DFT results

LDA gives trigonal Ag₂CuSn (P3m1) (under 7.5 GPa pressure) (remark: doubtful) a Fermi-surface average of vF of 9.409 10⁵ m/s. PBEsol gives rhombohedral NiAg (R3̄m) (+1% [0001] uniaxial strain) a Fermi-surface average of vF of 3.077 10⁵ m/s, a strain energy of 0.853 meV per atom and a uniaxial stress (tension positive) of 2.137 GPa. PBEsol gives hcp Mg (P6₃/mmc) (remark: doubtful) a Fermi-surface average of vF of 9.396 10⁵ m/s. revPBE+D3(BJ) gives AuIn (P4/mmm) (+3% uniaxial strain along [001]) (remark: doubtful) a Fermi-surface average of vF of 12.12 10⁵ m/s.